LAK with a full core hole on r2SCAN geometries run on amorphous InGaZnO4 with a low mass density of 5.53 g cm⁻³, O atom (of a hydroxyl; neighbours In at 2.09 Å (which has 5 O), In at 2.14 Å (6 O), In at 2.52 Å (7 O); H at 0.996 Å; 1.0 Å from the defect) at interstitial H (charge +1; as a hydroxyl; nearest metals Zn at 2.5 Å, In at 2.6 Å, In at 2.6 Å, In at 2.7 Å and Ga at 2.9 Å), smeared by 1 eV, energy axis anchored to the peak position measured for ZnO (remark: such values missed their lab check; a learned potential made the glass) finished: onset of the O K-edge absorption (where the cross-section reaches 0.25 Mb) = 532.88 eV, centroid of the O K-edge absorption (over 528 to 548 eV) = 539.65 eV, peak energy of the O K-edge absorption (1st of 2 peaks) = 534.1 eV, peak energy of the O K-edge absorption (2nd of 2 peaks) = 539.9 eV